compound & method & remark & result \\
\hline
Gd$_2$BiO$_2$(103) on a NbB(010) substrate & r²SCAN+rVV10 & - & W$_{sep}$ 2.51 J m⁻²; minimum atom–atom distance between film and substrate 2.01 angstrom; contact potential difference -0.53 eV \\
V$_3$S(100) on a GeS(100) substrate & r²SCAN+rVV10 & this method failed a lab check: work of separation & W$_{sep}$ 1.86 J m⁻² \\